| crystal | space group | theory | result |
|---|---|---|---|
| Rb3SbO3Se | #161 | r2SCAN+rVV10 | average Bader volume of Rb 28.2 Å^3; average Bader volume of Sb 15.7 Å^3; average Bader volume of O 21.3 Å^3; average Bader volume of Se 39.6 Å^3 |
| NiRh5 | #47 | r²SCAN | average Bader volume of Ni 10.5 Å^3; average Bader volume of Rh 13.9 Å^3 |
| ScTa2NbC4 | #10 | r²SCAN | average Bader volume of Sc 8.6 Å^3; average Bader volume of Ta 10.8 Å^3; average Bader volume of Nb 11.1 Å^3; average Bader volume of C 12.4 Å^3 |
| Sr2AuGe2 | #12 | r²SCAN | average Bader volume of Sr 20.3 Å^3; average Bader volume of Au 30.7 Å^3; average Bader volume of Ge 30.9 Å^3 |